First-principles data

Zn4SiIBr3 (P-43m)
functional: PET-OMat-S (machine-learned potential)
lowest q = 0 optical phonon frequency ν_opt (minus sign if imaginary): -123.8 cm⁻¹

KLaTi2O6 (I-42m)
functional: GGA-PBEsol
lowest q = 0 optical phonon frequency ν_opt (minus sign if imaginary): -45.88 cm⁻¹
direction-averaged optical dielectric constant: 6.660
static refractive index n(0) averaged over directions: 2.581

VCoSi (F-43m)
functional: GGA-PBE
lowest q = 0 optical phonon frequency ν_opt (minus sign if imaginary): 296.5 cm⁻¹

Li7VO6 (R3)
functional: GGA-PBEsol
lowest q = 0 optical phonon frequency ν_opt (minus sign if imaginary): 176.4 cm⁻¹
direction-averaged optical dielectric constant: 4.629
static refractive index n(0) averaged over directions: 2.151

Al6PAs2Sb3 (P3m1)
functional: GGA-PBEsol
lowest q = 0 optical phonon frequency ν_opt (minus sign if imaginary): 35.13 cm⁻¹

ZrWMo4N6 (P3m1)
functional: PET-MAD-S 1.6 (machine-learned potential)
lowest q = 0 optical phonon frequency ν_opt (minus sign if imaginary): 78.81 cm⁻¹

GeSi2 (C2/m)
functional: GFN1-xTB (tight binding)
lowest q = 0 optical phonon frequency ν_opt (minus sign if imaginary): 86.48 cm⁻¹

chalcopyrite lithium indium telluride
functional: PET-OMat-S (machine-learned potential)
lowest q = 0 optical phonon frequency ν_opt (minus sign if imaginary): 38.39 cm⁻¹